DFT results

Calculations on ScAlO$_{3}$ (space group #15) with r2SCAN yield a shortest Al–X distance (X any atom) of 1.869 Å.

Calculations on θ-Al2O3 (space group C2/m) with PBEsol yield a shortest Al–X distance (X any atom) of 1.762 Å.

With PBEsol, we obtain for AlSb (space group #8) (initialized in the P1 phase) a shortest Al–X distance (X any atom) of 2.799 Å.

Calculations on TiAl3 (space group C2/m) with r2SCAN yield a shortest Al–X distance (X any atom) of 2.734 Å.